(10-11)-oriented NiCo3Y2 surface [R-3m], terminated by a half-occupied layer of Co, with Y beneath by r²SCAN -> Co surface-atom displacement along the outward normal, referenced to the slab center -0.33 angstrom
SrSi2B2O8 [Pnma], (001) surface, ending in 2 Si over 3 O by r²SCAN -> Si surface-atom displacement along the outward normal, referenced to the slab center -0.92 angstrom
Bi6TeO12 [R-3], native Bi interstitial by r²SCAN+rVV10 with HSE06 band edges (remark: further charges may be stable) -> ε(+3/+1) − E_v 1.89 eV, E_c − ε(+3/+1) 1.63 eV
Ruddlesden-Popper Ti2Ca3O7, antisite Ti on the Ca sublattice, site 8b at 0.19 0.24 0.08 by r²SCAN with HSE06 band edges (remark: further charges may be stable) -> number of unpaired electrons in the +2 charge state 0.00, number of unpaired electrons in the +1 charge state 1
Ir2Bi2O7 [Fd-3m], neutral O vacancy, site 8a at 0.12 0.12 0.12, O-rich by r²SCAN -> defect formation energy (no ionic relaxation) 2.79 eV, net magnetic moment change Δμ 0.0 Bohr magnetons
(1 1 0)-oriented TeO2 surface [Ima2], O-terminated, with Te beneath, from the bulk band edges by r²SCAN -> conduction band minimum below the vacuum level 3.23 eV
(0 0 1)-oriented tetragonal TiCaO3 perovskite surface, CaO-terminated, with TiO2 beneath and, on the other side, TiO2-terminated, with CaO beneath by r²SCAN -> γ_avg 1.31 J/m2, occupied surface-state energy relative to the VBM 1.07 eV, mean tensile surface stress averaged over in-plane directions 1.1 N/m
(11-20)-oriented SbB2O4F surface [P32], terminated by F (out of OF), with B (out of SbB2), O, Sb, a half-occupied layer of O and O beneath, from the bulk band edges by r²SCAN -> ionisation energy 7.45 eV
MnNb8 [I4/mmm], neutral Mn vacancy, Mn-rich by r²SCAN -> defect formation energy (no ionic relaxation) 2.61 eV, net magnetic moment change Δμ -1 Bohr magnetons
HfO2 [Pca21], Hf vacancy by HSE (remark: v_Hf(0) can rearrange into a lower defect; the host may rearrange around v_Hf(0); the host may rearrange around v_Hf(-1); v_Hf can rearrange into a lower defect) -> ε(0/−1) − E_v 1.60 eV, E_c − ε(0/−1) 4.48 eV
(1 1 0)-oriented Al8Cr4Tb surface [I4/mmm], terminated by a half-occupied layer of Cr, with 2 Al beneath by r²SCAN (remark: 4f moments left out) -> local moment on the chromium atoms nearest the surface 3.41 Bohr magnetons
NiZn2O4 [Imma] by r²SCAN -> formation energy -1.30 eV per atom